DFT results

With rev-vdW-DF2, we obtain for Ge2BiGaTe5 (space group P3m1) (ε_[1-100] = +1%, uniaxial) (remark: doubtful: the cells may differ in a second way, such as a distortion that only some of them made, so their differences needn't come from the stated change) an electronic DOS in a window of about ±0.2 eV centered on the Fermi energy of 0.386 states/eV per atom and a strain energy of -0.590 meV per atom.